- hexagonal Dy(10-10) on an orthorhombic SrN6(001) substrate: r2SCAN+rVV10 minimum interfacial distance 2.14 Å, interface dipole potential step ΔV 0.936 eV
- cubic ZnS(110) on stannite-type Ag2ZnSnS4(001), fit 2: r2SCAN+rVV10 with HSE06 band edges valence band lineup (ZnS measured from Ag2ZnSnS4) -1.22 eV, conduction band lineup (ZnS measured from Ag2ZnSnS4) 0.862 eV
- face-centered cubic Pt(110) on an orthorhombic Ca3SiO(100) substrate: r2SCAN+rVV10 minimum interfacial distance 2.30 Å, interface dipole potential step ΔV 3.63 eV
- La5CaTe8 (#82): DFT (r2SCAN) net magnetization 0.0 μB/atom
- orthorhombic CaAg(111) on a cubic Fe(110) substrate: r2SCAN+rVV10 W_sep 2.51 J m-2, minimum interfacial distance 2.62 Å, Φ(CaAg) − Φ(Fe) -1.81 eV
- cubic GaN(100) on a cubic NbRuSb(100) substrate, fit 2: r2SCAN+rVV10 W_sep 3.85 J m-2, minimum interfacial distance 2.00 Å, interface dipole potential step ΔV 1.22 eV
- La3CS2 (#70): DFT (r2SCAN) bulk elastic modulus 87 GPa
- tetragonal Ti2N(210) on a tetragonal CuAl2(101) substrate: r2SCAN+rVV10 W_sep 3.24 J m-2, minimum interfacial distance 2.03 Å, Φ(Ti2N) − Φ(CuAl2) -0.752 eV
- B2 YbIn(110) contact on cubic ZrO2(110): r2SCAN+rVV10 with HSE06 band edges (remark: this method failed a lab check: a barrier's change between two metals on one substrate) n-type barrier height 0.925 eV, p-type barrier height 4.07 eV
- Nowotny–Juza LiZnP(110) on a cubic Ge(110) substrate: r2SCAN+rVV10 W_sep 1.77 J m-2, minimum interfacial distance 2.42 Å, interface dipole potential step ΔV -1.06 eV
- ZrN on GaSb(110): DFT (r2SCAN) interfacial energy 1.12 J m-2
- In0.8125Al0.1875As0.5P0.5/Zn0.5625Hg0.4375Se heterostructure, pseudomorphic on MgSe(110): HSE06 with spin–orbit coupling (remark: this method failed a lab check: barrier for electrons) conduction band lineup (Zn0.5625Hg0.4375Se measured from In0.8125Al0.1875As0.5P0.5) -0.513 eV
- 2D heterostructure GaGeTe/HfS2: r2SCAN+rVV10 interlayer binding energy 13.6 meV/Å^2, vdW gap width 3.57 Å, potential step due to the interface dipole -0.171 eV
- marcasite-type OsSb2(010) on cuprite Cu2O(110): r2SCAN+rVV10 with HSE06 band edges valence band lineup (OsSb2 measured from Cu2O) 0.256 eV, conduction band lineup (OsSb2 measured from Cu2O) -0.811 eV
- rock-salt NbN(100) on an orthorhombic perovskite GdGaO3(001) substrate: r2SCAN+rVV10 minimum interfacial distance 2.08 Å, interface dipole potential step ΔV -0.293 eV
- cubic VN(100) on a B1 CdO(100) substrate: r2SCAN+rVV10 (remark: this method failed a lab check: work of separation) W_sep 1.32 J m-2
- Y4GeN3 (#194): DFT (r2SCAN) average volume per atom 17 Å^3/atom
- Y3Ir–amorphous HfO2 interface: r2SCAN with HSE06 band edges (remark: a learned potential made the glass; doubtful) p-type barrier height 4.58 eV
- ZrC(100) contact to single-layer WSSe (S side down): r2SCAN+rVV10 unrelaxed separation energy per unit area 0.557 J m-2, height of the monolayer above the substrate surface 3.04 Å, contact work function 4.02 eV, change in vacuum level upon adsorption of the 2D material -0.487 eV
- ThO2(110) (fluorite type) with a Rh(111) overlayer: r2SCAN+rVV10 interfacial spacing d 2.39 Å
- Mn5Si3-type Y5Si3: DFT (r2SCAN) formation enthalpy -0.8 eV atom⁻¹
- YF3(010) (β-YF3 type) with a Cu(111) overlayer: r2SCAN+rVV10 with HSE06 band edges n-type barrier height 3.97 eV
- SbSc–amorphous HfO2 interface: r2SCAN with HSE06 band edges (remark: a learned potential made the glass; doubtful) p-type barrier height 4.56 eV
- Pnma Co2Si(100) on Pmc21 InGaN2(110) [wurtzite (10-10)]: r2SCAN+rVV10 minimum interfacial distance 1.85 Å, interface dipole potential step ΔV -0.227 eV
- cubic Ar(100) on a cubic CaO(100) substrate: r2SCAN+rVV10 W_sep 0.132 J m-2, minimum interfacial distance 3.29 Å, interface dipole potential step ΔV -0.354 eV
- hexagonal Ti(10-10) on an antiferroelectric PbZrO3(011) substrate: r2SCAN+rVV10 minimum interfacial distance 1.80 Å, interface dipole potential step ΔV 0.155 eV
- face-centered cubic Pt(100) on a spinel MgSc2S4(100) substrate, fit 2: r2SCAN+rVV10 minimum interfacial distance 2.23 Å, interface dipole potential step ΔV 0.307 eV
- CrB-type NiB(010) on a hexagonal perovskite Ba5Ta4O15(0001) substrate: r2SCAN+rVV10 minimum interfacial distance 3.03 Å, interface dipole potential step ΔV 1.14 eV
- Pnma SrSnO3(001) on P-4m2 AlInP2(112) [zincblende (110)]: r2SCAN+rVV10 with HSE06 band edges valence band lineup (SrSnO3 measured from AlInP2) -2.98 eV, conduction band lineup (SrSnO3 measured from AlInP2) -1.59 eV
- MgS0.4375Se0.4375Te0.125/In0.9375Al0.0625As0.5P0.5 heterostructure, pseudomorphic on InP(110): HSE06 with spin–orbit coupling valence band lineup (MgS0.4375Se0.4375Te0.125 measured from In0.9375Al0.0625As0.5P0.5) -1.36 eV, calculated energy gap of MgS0.4375Se0.4375Te0.125 3.18 eV, calculated energy gap of In0.9375Al0.0625As0.5P0.5 0.998 eV
- GaAs0.0625P0.9375/AlAs0.1875P0.8125 on GaAs0.5625P0.4375(110): HSE06 with spin–orbit coupling conduction band lineup (AlAs0.1875P0.8125 measured from GaAs0.0625P0.9375) -0.498 eV, valence band lineup (GaAs0.0625P0.9375 measured from AlAs0.1875P0.8125) 0.540 eV, calculated energy gap of GaAs0.0625P0.9375 2.06 eV, calculated energy gap of AlAs0.1875P0.8125 2.10 eV
- orthorhombic Ru4Si3(001) on an α-GaGeTe(0001) substrate: r2SCAN+rVV10 minimum interfacial distance 2.72 Å, interface dipole potential step ΔV 0.475 eV